formula & symmetry & system & method & E_f [eV/atom] & experiment \\
\hline
Dy2O2Se & P-3m1 & - & r²SCAN & -3.46 & - \\
Pt₂YZr & Amm2, No. 38 & - & r²SCAN & -1.22 & - \\
Cs2ZnSnSe4 & P42/mcm & - & r²SCAN+rVV10 & -1.00 & - \\
Gd₄O₂₃Y₁₂ & P1, No. 1 & - & r²SCAN & -3.75 & - \\
Cu₆GaGe & P4/mmm, No. 123 & - & r²SCAN & -0.03 & - \\
S₈SiTh₃ & I4̄2m, No. 121 & - & r²SCAN+rVV10 & -1.83 & - \\
Na2Ga2ThSi3O12 & I41/acd & - & r²SCAN & -2.78 & - \\
AuMoO₅₆Ti₁₅Y₁₅ & R3̄m, No. 166 & - & r²SCAN & -3.50 & - \\
O₅Sb₂Si & P2₁, No. 4 & - & r²SCAN & -1.96 & - \\
Mg₂Rh₄TiV & Fd3̄m, No. 227 & - & GGA-PBEsol & -0.56 & - \\
As₇Ho₂Rh₁₂ & P3̄, No. 147 & - & r²SCAN & -0.76 & - \\
MgN₂Ti & Pnma, No. 62 & - & r²SCAN & -1.53 & - \\
AlBi₂O₁₂Sr₄Y & R3̄, No. 148 & - & r²SCAN+rVV10 & -2.62 & - \\
GeSi9 & P-4 & - & r²SCAN & 0.00 & - \\
CsSbSe₂ & P1̄, No. 2 & nonmagnetic calculation & r²SCAN & -0.83 & - \\
Ca₇F₄₈Nb₈Sn & Cm, No. 8 & - & r²SCAN & -3.52 & - \\
Al₄BeNiO₈ & R3̄m, No. 166 & - & r²SCAN+U & -3.05 & - \\
N₄₀RhSc₈Ti₃₁ & P4/m, No. 83 & nonmagnetic calculation & r²SCAN & -1.91 & - \\
Te₄Y₂Zn & Pnma, No. 62 & - & HSE & -1.34 & - \\
As₂O₆Pb & P2₁/m, No. 11 & - & r²SCAN & -1.32 & - \\
AsCaNi & Pnma, No. 62 & - & r²SCAN & -0.84 & - \\
Bi₄Rh & Fddd, No. 70 & - & r²SCAN+rVV10 & -0.06 & - \\
Zr28Ti8In8Pb5SnC20Bi6Te & Cm & - & r²SCAN & -0.75 & - \\
As₈Mg₇Na₂Sn₂ & P4̄m2, No. 115 & - & r²SCAN+rVV10 & -0.59 & - \\
Ta26W3Bi & P4/mmm & - & GGA-PBEsol & 0.03 & - \\
CsCl-type ruthenium monosilicide & - & - & GGA-PBEsol & -0.72 & RuSi (phase not stated): formation enthalpy -15.9 kcal/mol, or -0.345 eV/atom (298 K) \\
Ba₅OSn₃ & I4/mcm, No. 140 & - & r²SCAN+rVV10 & -1.24 & - \\
Mo2O4(AsO4)F & P-421m & - & HSE06+D3 & -1.66 & - \\
SnAs3 & R-3m & - & r²SCAN+rVV10 & -0.06 & - \\
C₈Se₈Zr₁₃ & R3̄m, No. 166 & - & r²SCAN & -1.26 & - \\
Bi₂O₄Sr & Pbam, No. 55 & nonmagnetic calculation & r²SCAN+rVV10 & -1.79 & - \\
GeS₁₄Sc₂Zr₅ & P1̄, No. 2 & - & r²SCAN & -1.72 & - \\